{"compound": "a Σ7(123) grain boundary in W with C in hole 1", "method": "r2SCAN meta-GGA", "excess volume per unit area [angstrom]": 0.432, "specific GB resistivity γ [fΩ m²]": 1.700}
{"compound": "a Σ9(114) grain boundary in Cu with its tight atom taken out, in a 2-fold cell", "method": "PET-MAD (a learned potential)", "excess volume per unit area [angstrom]": 0.285}